{"formula": "Hf5O2N5", "sg": "Cm, no. 8", "xc": "r²SCAN", "electronic density of states at the Fermi level N(E_F) [per eV per atom]": 0.083}
{"formula": "CrMnPtZn", "sg": "F-43m", "xc": "r²SCAN", "electronic density of states at the Fermi level N(E_F) [per eV per atom]": 0.49}
{"formula": "FrTlPb", "sg": "Cm", "xc": "r²SCAN", "electronic density of states at the Fermi level N(E_F) [per eV per atom]": 0.40}
{"formula": "TiPt2Cu2", "sg": "C2/m", "xc": "r²SCAN", "electronic density of states at the Fermi level N(E_F) [per eV per atom]": 0.45}